First-principles data

We ran r²SCAN on CsC8 (P6/mmm) and found that its superconducting temperature at other mu star (0.10) is 0.72 K and its superconducting temperature at other mu star (0.16) is 0.00 K. We ran PBEsol with spin–orbit coupling on CaPb3 (Pm-3m) and found that its superconducting temperature at other mu star (0.10) is 0.38 K and its superconducting temperature at other mu star (0.16) is 0.00 K. We ran PBEsol with spin–orbit coupling on HfTi2O (Cmmm) and found that its superconducting temperature at other mu star (0.10) is 0.00 K and its superconducting temperature at other mu star (0.16) is 0.00 K. We ran r²SCAN on LaCoNiAs2 (P4/nmm) and found that its superconducting temperature at other mu star (0.10) is 1.1 K and its superconducting temperature at other mu star (0.16) is 0.26 K. When NiPdGe (P4/nmm) is calculated with r²SCAN, the superconducting temperature at other mu star (0.10) is 0.00 K and the superconducting temperature at other mu star (0.16) is 0.00 K. We ran r²SCAN on Zr5CSb3 (P63/mcm) and found that its superconducting temperature at other mu star (0.10) is 6.7 K and its superconducting temperature at other mu star (0.16) is 3.5 K. We ran r²SCAN on ScGeSe (P4/nmm) and found that its superconducting temperature at other mu star (0.10) is 3.3 K and its superconducting temperature at other mu star (0.16) is 1.3 K. We ran r²SCAN on YCoAl2 (Cmcm) and found that its superconducting temperature at other mu star (0.10) is 1.4 K and its superconducting temperature at other mu star (0.16) is 0.28 K. When LuAgSn (P-62m) is calculated with r²SCAN, the superconducting temperature at other mu star (0.10) is 0.00 K and the superconducting temperature at other mu star (0.16) is 0.00 K. When Sr5Zn3 (P4/mmm) is calculated with r²SCAN, the superconducting temperature at other mu star (0.10) is 0.00 K and the superconducting temperature at other mu star (0.16) is 0.00 K. When Mg2IrAg2 (I4/mmm) is calculated with PBEsol with spin–orbit coupling, the superconducting temperature at other mu star (0.10) is 0.00 K and the superconducting temperature at other mu star (0.16) is 0.00 K. When Mg3Pt2Au (P4/mmm) is calculated with r²SCAN, the superconducting temperature at other mu star (0.10) is 0.00 K and the superconducting temperature at other mu star (0.16) is 0.00 K. When BaNiZn2 (Cmcm) is calculated with r²SCAN, the superconducting temperature at other mu star (0.10) is 1.0 K and the superconducting temperature at other mu star (0.16) is 0.24 K. We ran PBEsol with spin–orbit coupling on Rh3Zn2Sn (P-3m1) and found that its superconducting temperature at other mu star (0.10) is 0.00 K and its superconducting temperature at other mu star (0.16) is 0.00 K. When rock salt LaS is calculated with r²SCAN, the superconducting temperature at other mu star (0.10) is 0.75 K and the superconducting temperature at other mu star (0.16) is 0.12 K. We ran PBEsol with spin–orbit coupling on LaIr2Si2 (P4/nmm) and found that its superconducting temperature at other mu star (0.10) is 1.7 K and its superconducting temperature at other mu star (0.16) is 0.53 K.